First-principles data

GGA-PBEsol run on single cobalt adatom at an A-type step, with its square microfacet, on Os(0001) (remark: the same calculation in r2SCAN+rVV10 missed its lab check on metal adatoms) finished: ΔE_ads at the bottom of the step, from the free atom (negative for exothermic adsorption) = -6.129 eV
r2SCAN+rVV10 run on single antimony adatom at an A-type step, with its square microfacet, on Ir(111) (remark: not checked against measurements) finished: ΔE_ads at the bottom of the step, from the free atom (negative for exothermic adsorption) = -5.900 eV